compound, symmetry, case, method, remark, result
Co2AgCu, I4/mmm, -, BEEF-vdW, -, density of states within about 0.4 eV of the Fermi level 1.082 states/eV per atom; spin polarisation near the Fermi level -73.67 %; largest spin moment on one atom 1.761 μB
yttrium indium selenide Y4InSe3, I4/mmm, -, r2SCAN, -, density of states within about 0.4 eV of the Fermi level 0.279 states/eV per atom; shear modulus (Hill average) 43.09 GPa; Young's modulus (Hill average) 107.5 GPa; elastic constant C11 172.9 GPa; elastic constant C12 21.83 GPa; elastic constant C13 20.12 GPa
vanadium molybdenum oxide VMoO5, Cm, "Se-for-O substitution (Se_O) (next to 1 Mo), 1 in 20", vdW-DF3-opt2, -, density of states within about 0.4 eV of the Fermi level 0.336 states/eV per atom
Hf2ZnC, R-3m, "neutral Zn vacancy, 28-atom cell", r²SCAN+SOC, -, density of states within about 0.4 eV of the Fermi level 0.389 states/eV per atom
Y4AsPSe2, P2/m, "neutral Se-on-As antisite, 32-atom cell", rev-vdW-DF2, -, density of states within about 0.4 eV of the Fermi level 0.338 states/eV per atom
ScPdCuSn, F-43m, "Si substituting for Sn, 1 in 8", OFR2, -, density of states within about 0.4 eV of the Fermi level 0.354 states/eV per atom
calcium cobalt antimonide CaCo6Sb4, P-6m2, "neutral Co monovacancy (V_Co) (10-fold site), 33-atom cell", r2SCAN, -, density of states within about 0.4 eV of the Fermi level 0.579 states/eV per atom; spin polarisation near the Fermi level -25.89 %; net spin moment of the cell 17.75 μB; largest spin moment on one atom 1.383 μB
ordered Ta0.625Nb0.375Co, Cm, -, vdW-DF2, -, density of states within about 0.4 eV of the Fermi level 0.772 states/eV per atom
Hf5Nb3CN7, Pm, "neutral Nb monovacancy (V_Nb) (site 3 of 3), 32-atom cell", LDA, -, density of states within about 0.4 eV of the Fermi level 0.286 states/eV per atom
Cr2Ir, Fd-3m, "Sb substituting for Cr, 1 in 16", LAK, -, density of states within about 0.4 eV of the Fermi level 0.772 states/eV per atom
ordered Ta0.5Nb0.5W3, Cmmm, "neutral Nb monovacancy (V_Nb), 32-atom cell", PBEsol, -, density of states within about 0.4 eV of the Fermi level 0.528 states/eV per atom
ordered Zr2Al0.75In0.25, Imm2, -, N12, -, density of states within about 0.4 eV of the Fermi level 0.960 states/eV per atom; energy of mixing from Zr2In and Zr2Al in the P63/mmc structure 3.052 meV/atom
VCr5Mo intermetallic, P2_1/m, -, PBEsol, -, density of states within about 0.4 eV of the Fermi level 0.659 states/eV per atom; energy of mixing from VMo6 and VCr6 in the R-3m structure 38.99 meV/atom
CaMg8Cu4 intermetallic, C2/m, "neutral H at an interstitial site (H_i), 26-atom cell", PBEsol, -, density of states within about 0.4 eV of the Fermi level 0.410 states/eV per atom
ordered W0.75Mo0.25Ru3, Pmm2, "neutral Ru monovacancy (V_Ru) (site 5 of 8), 32-atom cell", r²SCAN+SOC, -, density of states within about 0.4 eV of the Fermi level 0.947 states/eV per atom
yttrium hafnium platinum silicide Y2HfPt3Si4, P-4m2, "neutral Hf self-interstitial (Hf_i), 30-atom cell", LDA, -, density of states within about 0.4 eV of the Fermi level 0.456 states/eV per atom
Y2IrNi3 intermetallic, R-3m, -, LDA, -, density of states within about 0.4 eV of the Fermi level 0.825 states/eV per atom
Sr5Ge2Si, I4/mcm, "Ga-for-Si substitution (Ga_Si), 1 in 4", PBEsol, doubtful: it relaxed to a cell whose proportions differ from the given one's by over 8%, density of states within about 0.4 eV of the Fermi level 0.622 states/eV per atom
calcium nickel silver germanide CaNiAgGe, P4/nmm, "Ga-for-Ge substitution (Ga_Ge), 1 in 8", PBEsol, -, density of states within about 0.4 eV of the Fermi level 0.595 states/eV per atom
Ta9Zn2Pd25 intermetallic, Immm, middle pair, PBEsol, -, density of states within about 0.4 eV of the Fermi level 0.432 states/eV per atom; interaction energy of the pair (negative for attraction) 0.056 eV
La3Pt2Si4, C2/m, "neutral Si interstitial, 27-atom cell", r2SCAN, -, density of states within about 0.4 eV of the Fermi level 0.502 states/eV per atom
MoPd5 intermetallic, Cmmm, "neutral Mo monovacancy (V_Mo), 36-atom cell", r2SCAN, -, density of states within about 0.4 eV of the Fermi level 0.919 states/eV per atom
SrMgCu10 intermetallic, Pmmm, "neutral Cu monovacancy (V_Cu) (site 3 of 5), 24-atom cell", PBEsol, -, density of states within about 0.4 eV of the Fermi level 0.339 states/eV per atom
MgHf5Ir6 intermetallic, Immm, -, OFR2, -, density of states within about 0.4 eV of the Fermi level 0.579 states/eV per atom